DFT results

## rock-salt silicon carbide
DFT-r2SCAN results
remark: doubtful
formation energy: 0.47 eV per atom
lab value: SiC (phase not stated): formation enthalpy -65.3 kJ/mol (298 K, marked uncertain)

## Rb2InLaS4 in P2/m
optPBE-vdW results
formation energy: -1.52 eV per atom

## Li2MgPbSe3S in P1
TPSS results
formation energy: -0.91 eV per atom

## MgSc2CSn in P4/mmm
SCAN results
remark: doubtful: it includes the strain energy of another functional's geometry
formation energy: -0.71 eV per atom

## MgCa2S3 in Immm
DFT-PBEsol results
formation energy: -1.95 eV per atom

## AsSeCl in P3m1
PET-MAD-S 1.6+D3(BJ) (machine-learned potential) results
formation energy: -0.44 eV per atom

## LaRh2Si2C in I4/mmm
DFT-HSE06 results
formation energy: -0.99 eV per atom

## TiGaAl2 in I4/mmm
r2SCAN-L results
formation energy: -0.41 eV per atom